DFT results

LaPaO4 (space group I41/a); HSE06 hybrid DFT; magnetization M: 0.00 μ_B/atom
ZnBe2Se3 (zinc beryllium selenide) (space group Imm2); derived from a search for surface states (r2SCAN+rVV10) (remark: may differ on a face or cut of like energy); surface-to-bulk band gap ratio (semilocal DFT): 93 %
Mg11Zn4TiS16 (magnesium zinc titanium sulfide) (space group Fmm2); r2SCAN meta-GGA; cell volume per atom: 17.3 Å³/atom
ruthenium monosilicide (space group Pnma); r2SCAN+rVV10; density ρ: 8.04 g/cm3; decomposition energy (negative if stable): 89 meV atom⁻¹; atomisation energy per atom: 6.33 eV per atom; density of states at the Fermi energy: 0.63 per eV per atom [lab value: RuSi (FeSi type, P213): density = 8.25 g/cm³]
BiGaWO6 (bismuth gallium tungsten oxide) (space group P31c); r2SCAN meta-GGA; density ρ: 7.95 g/cm3; decomposition energy (negative if stable): 53 meV atom⁻¹; atomisation energy per atom: 5.31 eV per atom
Ba4Fe2Hf2O11 (barium iron hafnium oxide) (space group P4/mmm); r2SCAN meta-GGA; bulk elastic modulus: 139 GPa
Ca9In2O12 (calcium indium oxide) (space group P-1); r2SCAN meta-GGA; bulk elastic modulus: 112 GPa
Pt4AlSnGe2 (platinum aluminum tin germanide) (space group Cmc21), (1 0 0) slab; r2SCAN meta-GGA; work function: 4.73 eV
ordered Al2PI1.625Br1.375 (space group P1); r2SCAN meta-GGA; density ρ: 3.54 g/cm3; decomposition energy (negative if stable): 58 meV atom⁻¹; atomisation energy per atom: 3.26 eV per atom
MgPtTe (magnesium platinum telluride) (space group F-43m); r2SCAN+rVV10; bulk elastic modulus: 102 GPa
AsBO3 (space group P-3), (01-11) slab; r2SCAN+rVV10; E_surf: 0.20 J/m²
Ga2Li2O16TeW3 (space group P2); r2SCAN meta-GGA; density ρ: 7.12 g/cm3; decomposition energy (negative if stable): 14 meV atom⁻¹; atomisation energy per atom: 5.45 eV per atom